Calculated properties

SOGGA run on Ta4CuNi2 (Cmmm) finished: density of states within about 0.2 eV of the Fermi level = 0.942 states/eV per atom
DFT (PBEsol) run on La2YMg (No. 47) finished: density of states within about 0.2 eV of the Fermi level = 1.221 states/eV per atom, mean Fermi velocity = 2.491 10⁵ m/s, shear modulus (Hill average) = 18.08 GPa, Young's modulus (Hill average) = 45.92 GPa, Drude plasma energy (mean over directions) = 3.228 eV, resistivity times mean free path, ρλ (mean over directions) = 17.90 10⁻¹⁶ Ω m²
PBEsol+D3(BJ) run on Cs5AgCl4 (No. 139) finished: volume = 40 Å³ per atom
DFT (PBEsol) run on tetragonal silver indium selenide finished: lowest optical phonon at the zone centre (negative if imaginary) = 26.02 cm⁻¹, mean lattice thermal conductivity at 300 K = 1.422 W/(m K), lattice thermal conductivity across the c axis at 300 K = 1.451 W/(m K), lattice thermal conductivity along the c axis at 300 K = 1.363 W/(m K), mean lattice thermal conductivity at 300 K with a single isotope of each element = 1.426 W/(m K); vs experiment: thermal conductivity 3 W/(m K) (298 K), thermal conductivity 3 W/(m K) (chalcopyrite, 300 K)